DFT results

Ta5Mn4Rh (space group P4/mmm), (110) surface, 8.5 Å film
functional: HSE12s
work function: 4.72 eV